Calculated properties

PBEsol on r²SCAN+rVV10 geometries gives a shorted capacitor of polar (Pca21) Hf0.5Zr0.5O2 (001) on Ti-ended TiN(111) and under W(110) (8 cation planes thick, ordered alloy, rock-salt TiN and bcc W strained to fit the film, abrupt single-domain model, polarization counted from cubic fluorite, at the top electrode) (remark: the same calculation in r2SCAN+rVV10 missed its lab check; includes any change in the interface's bonding) a change in the electron barrier on polarization switching (pointing away from the electrode minus toward it) of -0.49 eV.
spin-polarized r²SCAN+rVV10 on geometries relaxed without spin gives a shorted capacitor of tetragonal (P4mm) PbTiO3 (001) between SrO-ended SrRuO3(001) electrodes (17 cation planes thick, ending in TiO2, cubic perovskite SrRuO3 strained to fit the film, abrupt single-domain model) (remark: the same calculation in r2SCAN+rVV10 missed its lab check; sensitive to spin; carriers spilled into the film in r2SCAN+rVV10, so barriers and fields reflect a pinned band edge, not the interface; includes any change in the interface's bonding) a change in the electron barrier on polarization switching (pointing away from the electrode minus toward it) of 1.29 eV.
PBEsol on r²SCAN+rVV10 geometries predicts that tetragonal-phase (P4mm) KNbO3(001) with RuO2-terminated SrRuO3(001) top and bottom contacts shorted together (abrupt interfaces, cubic-phase perovskite SrRuO3 strained to match a single-domain, KO-terminated film of 17 cation planes) (remark: the same calculation in r2SCAN+rVV10 missed its lab check; sensitive to spin; a band edge may be pinned at the Fermi level; includes any change in the interface's bonding) has a change in the electron barrier on polarization switching (pointing away from the electrode minus toward it) of 0.83 eV.
PBEsol on r²SCAN+rVV10 geometries predicts that a short-circuited VN(111)/HfO2(001)/VN(111) capacitor with a polar Pca2_1 film and V-terminated electrodes (d = 8 cation planes, B1-phase VN strained to be commensurate with the film, one domain, abrupt junctions, P referred to the cubic fluorite parent phase) (remark: the same calculation in r2SCAN+rVV10 missed its lab check; includes any change in the interface's bonding) has a change in the electron barrier on polarization switching (pointing away from the electrode minus toward it) of -0.31 eV.
r²SCAN+rVV10 predicts that a wurtzite-phase AlN(0001) layer between two copper (110) contacts held at the same potential (8 cation planes in the film, lattice mismatch taken up by straining the fcc copper, sharp-interface monodomain model) (remark: this method missed its lab check; includes any change in the interface's bonding) has a change in the electron barrier on polarization switching (pointing away from the electrode minus toward it) of 1.19 eV, a change in the electron barrier on polarization switching (pointing away from the electrode minus toward it, scaled to a thick film) of 1.25 eV and an effective screening length of 0.041 Å.
LDA on r²SCAN+rVV10 geometries predicts that a shorted metal-ferroelectric-metal structure of Pca2_1 Hf0.5Zr0.5O2(001) with W(110) as top and bottom electrodes (10 cation layers thick, ordered alloy, bcc W strained to match the film, abrupt interfaces, single domain, polarization referenced to cubic fluorite) (remark: the same calculation in r2SCAN+rVV10 missed its lab check; includes any change in the interface's bonding) has a change in the electron barrier on polarization switching (pointing away from the electrode minus toward it) of -0.32 eV.
PBEsol with a finer k-mesh on r²SCAN+rVV10 geometries predicts that a wurtzite-phase Al0.67Sc0.33N(0001) layer between two platinum (111) contacts held at the same potential (8 cation planes thick, ordered alloy with zigzag chains of the rarer cation, fcc Pt strained to fit the film, single domain, with 1 N added for each outermost cation at its top interface, at the top electrode) (remark: the same calculation in r2SCAN+rVV10 missed its lab check; an interface reacted; includes any change in the interface's bonding) has a change in the electron barrier on polarization switching (pointing away from the electrode minus toward it) of 0.44 eV.
RPBE on r²SCAN+rVV10 geometries predicts that a shorted capacitor of tetragonal (P4mm) BaTiO3 (001) between SrO-ended SrRuO3(001) electrodes (17 cation planes thick, ending in TiO2, at -3% biaxial strain, cubic perovskite SrRuO3 strained to fit the film, abrupt single-domain model) (remark: the same calculation in r2SCAN+rVV10 missed its lab check; sensitive to spin; carriers spilled into the film in r2SCAN+rVV10, so barriers and fields reflect a pinned band edge, not the interface; includes any change in the interface's bonding) has a change in the electron barrier on polarization switching (pointing away from the electrode minus toward it) of 1.33 eV.
PBEsol on r²SCAN+rVV10 geometries predicts that a short-circuited MoN(0001)/ZrO2(001)/MoN(0001) capacitor with a polar Pca2_1 film and Mo-terminated electrodes (8 cation layers, mismatch taken up by straining the NiAs-type MoN, abrupt interfaces, no domain walls, P = 0 taken at cubic fluorite) (remark: the same calculation in r2SCAN+rVV10 missed its lab check; the electrode is strained by up to 7.6%; includes any change in the interface's bonding) has a change in the electron barrier on polarization switching (pointing away from the electrode minus toward it) of -0.67 eV.
r²SCAN+rVV10 gives a short-circuited RuAl(110)/ZrO2(001)/RuAl(110) capacitor with a ferroelectric Pca2_1 film (8 cation layers, mismatch taken up by straining the CsCl-type RuAl, abrupt interfaces, no domain walls, P = 0 taken at cubic fluorite) (remark: this method missed its lab check; includes any change in the interface's bonding) a change in the electron barrier on polarization switching (pointing away from the electrode minus toward it) of -0.18 eV, a change in the electron barrier on polarization switching (pointing away from the electrode minus toward it, scaled to a thick film) of -0.16 eV and an effective screening length of -0.013 Å.
r²SCAN+rVV10 predicts that a shorted capacitor of polar (Pca21) Hf0.5Zr0.5O2 (111) between Ru(0001) electrodes (6 cation planes thick, ordered alloy, hcp Ru strained to fit the film, abrupt single-domain model, polarization counted from cubic fluorite, with 1/4 O removed for each outermost cation at its top interface, at the top electrode) (remark: this method missed its lab check; includes any change in the interface's bonding) has a change in the electron barrier on polarization switching (pointing away from the electrode minus toward it) of -0.19 eV, a change in the electron barrier on polarization switching (pointing away from the electrode minus toward it, scaled to a thick film) of -0.18 eV and an effective screening length of -0.024 Å.
TASK on r²SCAN+rVV10 geometries predicts that a wurtzite-phase Al0.67Sc0.33N(0001) layer between two aluminum (111) contacts held at the same potential (8 cation planes thick, ordered alloy with zigzag chains of the rarer cation, fcc Al strained to fit the film, abrupt single-domain model, with 1/3 N removed and 1/3 O added for each outermost cation at its top interface, at the top electrode) (remark: the same calculation in r2SCAN+rVV10 missed its lab check; an electrode reconstructed; includes any change in the interface's bonding) has a change in the electron barrier on polarization switching (pointing away from the electrode minus toward it) of 0.45 eV.
TASK on r²SCAN+rVV10 geometries predicts that a tetragonal P4mm PbTiO3(001) ferroelectric capacitor with Pt(001) electrodes under short-circuit boundary conditions (13 cation planes thick, ending in TiO2, fcc Pt strained to fit the film, abrupt single-domain model) (remark: the same calculation in r2SCAN+rVV10 missed its lab check; a band edge is near the Fermi level in r2SCAN+rVV10, so carriers may spill into the film; includes any change in the interface's bonding) has a change in the electron barrier on polarization switching (pointing away from the electrode minus toward it) of 0.61 eV.
PBEsol on r²SCAN+rVV10 geometries predicts that a shorted metal-ferroelectric-metal structure of Pca2_1 Hf0.5Zr0.5O2(111) with Ti(0001) as top and bottom electrodes (6 cation layers, ordered alloy, hcp Ti strained to match the film, abrupt interfaces, single domain, polarization referenced to cubic fluorite) (remark: the same calculation in r2SCAN+rVV10 missed its lab check; the electrode is strained by up to 7.9%; an electrode reconstructed; includes any change in the interface's bonding) has a change in the electron barrier on polarization switching (pointing away from the electrode minus toward it) of -0.10 eV.
PBEsol on r²SCAN+rVV10 geometries predicts that a shorted capacitor of wurtzite AlN (0001) between NbO2-ended SrNbO3(001) electrodes (8 cation planes thick, cubic perovskite SrNbO3 strained to fit the film, abrupt single-domain model) (remark: the same calculation in r2SCAN+rVV10 missed its lab check; the electrode is strained by up to 5.7%; an electrode reconstructed; includes any change in the interface's bonding) has a change in the electron barrier on polarization switching (pointing away from the electrode minus toward it) of 0.34 eV.
PBEsol with a finer k-mesh on r²SCAN+rVV10 geometries gives a short-circuited TiN(111)/Al0.67Sc0.33N(0001)/TiN(111) capacitor with a wurtzite film and Ti-terminated electrodes (8 cation planes thick, ordered alloy with zigzag chains of the rarer cation, rock-salt TiN strained to fit the film, single domain, with 1/3 N added for each outermost cation at its top interface, at the bottom electrode) (remark: the same calculation in r2SCAN+rVV10 missed its lab check; the electrode is strained by up to 5.6%; an interface reacted; carriers spilled into the film in r2SCAN+rVV10, so barriers and fields reflect a pinned band edge, not the interface; includes any change in the interface's bonding) a change in the electron barrier on polarization switching (pointing away from the electrode minus toward it) of -1.09 eV.
PBEsol on r²SCAN+rVV10 geometries gives t-PbTiO3(001) (space group P4mm) between TiN(001) electrodes in short circuit (17 cation planes thick, ending in PbO, rock-salt TiN strained to fit the film, abrupt single-domain model) (remark: the same calculation in r2SCAN+rVV10 missed its lab check; the electrode is strained by up to 8.1%; carriers spilled into the film in r2SCAN+rVV10, so barriers and fields reflect a pinned band edge, not the interface; includes any change in the interface's bonding) a change in the electron barrier on polarization switching (pointing away from the electrode minus toward it) of -0.05 eV.
RPBE on r²SCAN+rVV10 geometries predicts that a shorted capacitor of polar (Pca21) Hf0.5Zr0.5O2 (001) between Ti-ended TiN(111) electrodes (8 cation planes thick, ordered alloy, rock-salt TiN strained to fit the film, abrupt single-domain model, polarization counted from cubic fluorite, with 1/2 N added for each outermost cation at its top interface, at the top electrode) (remark: the same calculation in r2SCAN+rVV10 missed its lab check; a band edge is near the Fermi level in r2SCAN+rVV10, so carriers may spill into the film; includes any change in the interface's bonding) has a change in the electron barrier on polarization switching (pointing away from the electrode minus toward it) of 0.74 eV.
r²SCAN+rVV10 gives a capacitor stack at 0 V (film: wurtzite Al0.67Sc0.33N (0001), both electrodes: Ru (0001)) (6 cation layers thick, ordered alloy with zigzag minority-cation chains, hcp Ru strained to match the film, single domain, abrupt interfaces) (remark: this method missed its lab check; the film is so thin that its interfaces distort its middle; includes any change in the interface's bonding) a change in the electron barrier on polarization switching (pointing away from the electrode minus toward it) of -0.50 eV, a change in the electron barrier on polarization switching (pointing away from the electrode minus toward it, scaled to a thick film) of -0.48 eV and an effective screening length of -0.020 Å.
PBEsol with a finer k-mesh on r²SCAN+rVV10 geometries predicts that a shorted capacitor of polar (Pca21) HfO2 (001) between Au(111) electrodes (8 cation planes thick, fcc Au strained to fit the film, abrupt single-domain model, polarization counted from cubic fluorite) (remark: the same calculation in r2SCAN+rVV10 missed its lab check; an electrode reconstructed; includes any change in the interface's bonding) has a change in the electron barrier on polarization switching (pointing away from the electrode minus toward it) of 0.00 eV.
PBEsol on r²SCAN+rVV10 geometries predicts that a shorted capacitor of tetragonal (P4mm) PbTiO3 (001) between V(001) electrodes (16 cation planes thick, ending in TiO2 below and PbO above, bcc V strained to fit the film, abrupt single-domain model, at the top electrode) (remark: the same calculation in r2SCAN+rVV10 missed its lab check; the electrode is strained by up to 7.9%; carriers spilled into the film in r2SCAN+rVV10, so barriers and fields reflect a pinned band edge, not the interface; sensitive to the k-mesh; includes any change in the interface's bonding) has a change in the electron barrier on polarization switching (pointing away from the electrode minus toward it) of -0.02 eV.
r²SCAN+rVV10 predicts that a shorted metal-ferroelectric-metal structure of Pca2_1 ZrO2(001) with V(110) as top and bottom electrodes (8 cation monolayers, bcc vanadium epitaxially strained to the film, atomically sharp interfaces, single domain, P measured from cubic fluorite) (remark: this method missed its lab check; a band edge is near the Fermi level in r2SCAN+rVV10, so carriers may spill into the film; includes any change in the interface's bonding) has a change in the electron barrier on polarization switching (pointing away from the electrode minus toward it) of 0.65 eV, a change in the electron barrier on polarization switching (pointing away from the electrode minus toward it, scaled to a thick film) of 0.78 eV and an effective screening length of 0.064 Å.
spin-polarized r²SCAN+rVV10 on geometries relaxed without spin gives a short-circuited CoAl(110)/HfO2(001)/CoAl(110) capacitor with a ferroelectric Pca2_1 film (8 cation layers, mismatch taken up by straining the CsCl-type CoAl, abrupt interfaces, no domain walls, P = 0 taken at cubic fluorite) (remark: the same calculation in r2SCAN+rVV10 missed its lab check; the electrode is strained by up to 7.3%; includes any change in the interface's bonding) a change in the electron barrier on polarization switching (pointing away from the electrode minus toward it) of -1.02 eV.
PBEsol with a finer k-mesh on r²SCAN+rVV10 geometries gives a shorted capacitor of tetragonal (P4mm) KNbO3 (001) between Ir(001) electrodes (17 cation planes thick, ending in NbO2, fcc Ir strained to fit the film, abrupt single-domain model) (remark: the same calculation in r2SCAN+rVV10 missed its lab check; sensitive to the k-mesh; carriers spilled into the film in r2SCAN+rVV10, so barriers and fields reflect a pinned band edge, not the interface; includes any change in the interface's bonding) a change in the electron barrier on polarization switching (pointing away from the electrode minus toward it) of 0.52 eV.